At the MACE-MPA-0+D3(BJ) (machine-learned potential) level, BiSr2SbO2Te3 [#8] shows a bulk elastic modulus of 38 GPa.

According to PET-MAD-S 1.6 (machine-learned potential), Ba2PdGa2 [C2/m] has a bulk elastic modulus of 34 GPa.

According to Stillinger-Weber (force field), Zn3CdHg6S2Te8 [Cm] has a bulk elastic modulus of 48 GPa.

At the PET-OMat-S (machine-learned potential) level, Sn4Ni2Pd [#12] shows a bulk elastic modulus of 93 GPa.

At the MACE-MPA-0 (machine-learned potential) level, Zn2NiSc3 [#10] shows a bulk elastic modulus of 76 GPa.

At the SevenNet-l3i5 (machine-learned potential) level, Cr2Tl4F2I3Cl3 [#5] shows a bulk elastic modulus of 14 GPa.

According to r2SCAN, InAgCd2S4 [#8] has a bulk elastic modulus of 57 GPa.

At the MACE-MPA-0 (machine-learned potential) level, VMoRu [P4/nmm] shows a bulk elastic modulus of 289 GPa.

According to SevenNet-l3i5 (machine-learned potential), SnGe3SSe3 [#6] (remark: doubtful: the cell is unstable against strain in DFT) has a bulk elastic modulus of 32 GPa.

At the PET-OMAD-S (machine-learned potential) level, GaGe3C3N [Pm] shows a bulk elastic modulus of 175 GPa.

At the PET-MAD-S 1.6+D3(BJ) (machine-learned potential) level, CsRbI2Cl12 [R-3m] shows a bulk elastic modulus of 14 GPa.

According to MACE-MPA-0 (machine-learned potential), SnCaGe3O9 [#5] has a bulk elastic modulus of 99 GPa.

According to PET-MAD-S 1.6 (machine-learned potential), Sc4CS3 [Cmmm] has a bulk elastic modulus of 100 GPa.

According to HSE06, LaGe3 [#166] has a bulk elastic modulus of 71 GPa.

At the PET-OMat-S (machine-learned potential) level, SnFeOsZr [#215] shows a bulk elastic modulus of 178 GPa.

According to PET-OMat-S (machine-learned potential), Sn2Ge8S2TeSe7 [#6] has a bulk elastic modulus of 33 GPa.

At the PET-OMAD-S (machine-learned potential) level, Al3GaN2P2 [#8] shows a bulk elastic modulus of 114 GPa.

According to EAM (force field), Ni5PtPdCo2 [#8] has a bulk elastic modulus of 187 GPa.

According to PBEsol, Ga8P6AsSb [Amm2] has a bulk elastic modulus of 77 GPa.

According to MACE-MPA-0 (machine-learned potential), Ni2CoWSi5 [#156] has a bulk elastic modulus of 173 GPa.

According to r2SCAN, YScZnIn [P42/mmc] has a bulk elastic modulus of 69 GPa.

At the MACE-MPA-0 (machine-learned potential) level, MoTa2 [#123] shows a bulk elastic modulus of 247 GPa.

According to PET-OMat-S (machine-learned potential), In4ZnCa5 [#123] (remark: doubtful: it relaxed to a cell whose proportions differ from the given one's by over 8%) has a bulk elastic modulus of 32 GPa.

At the LDA level, Ca2TeCl2 [#164] shows a bulk elastic modulus of 47 GPa.

At the MACE-MPA-0 (machine-learned potential) level, Sn3Ti3Zr2Hf [#38] shows a bulk elastic modulus of 114 GPa.

According to r2SCAN, Ga4PSb3 [#215] has a bulk elastic modulus of 60 GPa.

According to HSE06, Ga2Al2In3P2As5 [#8] has a bulk elastic modulus of 70 GPa.

At the SevenNet-l3i5 (machine-learned potential) level, SnAu2BaS4 [#23] shows a bulk elastic modulus of 23 GPa.

According to PBEsol, LiTiFePt [F-43m] has a bulk elastic modulus of 145 GPa.

According to MACE-MPA-0 (machine-learned potential), InAu3Pd2 [#70] has a bulk elastic modulus of 126 GPa.

At the PBEsol level, Hf5Zn3 [P4/mmm] shows a bulk elastic modulus of 121 GPa.

At the SevenNet-0 (machine-learned potential) level, Ti5In4Ga [P4/mmm] shows a bulk elastic modulus of 102 GPa.